Computed values

Calculations on interstitial O in cubic BP with DFT-HSE06 yield a d_min(O–B), q = 0 of 1.38 angstrom.